half-Heusler FeZrTe by r2SCAN+rVV10 -> net magnetic moment μ 0.00 Bohr magnetons per atom